First-principles data

compound; space group; case; method; remark; core-level Mo 3d binding-energy shift (relative to the perfect crystal) [eV]
2H-MoS2; P63/mmc; P on S's site next to a vacancy of S, 2H polytype, at the measured lattice, charge -1, atom: Mo with 4 S at 2.37 to 2.39 Å and 1 P at 2.40 Å, 2.4 Å from the defect; HSE06 ΔSCF on r2SCAN geometries; such values missed their lab check, which had only other elements; -0.79